1. Ti3Ru3IrPt2Sn3 [Imm2], +2.25% uniaxial strain along [100]: MACE-MPA-0 (machine-learned potential) strain energy per atom 3.539 meV per atom, applied uniaxial stress (σ > 0 for tension) 3.153 GPa